First-principles data

[PBEsol] α-cristobalite SiO2(101) with 4.9 single silanols per nm², band of the rock of CH3 bonded to Al (5 modes per cell) at the reacting site after the step O-SiMe3* + Al2Me6 → O-Al2Me5* + SiMe4 (earlier: SiMe3(NMe2) binds at O-H and loses NMe2 as HNMe2), 1.6 nm² cell (remark: not checked against measurements; the product may have lower forms; less sure, as it couples to atoms that were held): infrared intensity (per cell, field normal to the surface) = 15 km/mol
[r2SCAN+rVV10] p(2×2)-O on Ru(0001) at a quarter monolayer in hcp hollows, band of the up-and-down vibration of H bonded to three Ru (one mode per cell) at the reacting site after the step RuCp2 → C10H9Ru* + H* (RuCp2 dissociates at a C-H bond of a ring), cell area 1.0 nm² (remark: not checked against measurements; the product may have lower forms): infrared intensity (per cell, field normal to the surface) = 0.0 km/mol
[PBEsol] otherwise adsorbate-free Si(001)(2×1), band of the antisymmetric Si-H stretch of SiH2 bonded to two Ge (one mode per cell) at the reacting site before the step SiH2* → SiH* + H* (bridging neighbouring atoms of two dimers in one row (Ge and Ge)), cell area 2.4 nm² (remark: not checked against measurements): infrared intensity (per cell, field normal to the surface) = 28 km/mol
[PBEsol] hydroxylated α-Al2O3(0001), with 15.3 bridging OH per nm², band of the rock of CH3 bonded to Al (the 2nd highest in wavenumber of 3 such; 4 modes per cell) at the reacting site after the step O-SiMe3* + Al2Me6 → O-Al2Me5* + SiMe4 (earlier: SiMe3(NMe2) binds at O-H and loses NMe2 as HNMe2), 1.4 nm² cell (remark: not checked against measurements; the product may have lower forms; rough, from few k-points): infrared intensity (per cell, summed over both in-plane directions) = 420 km/mol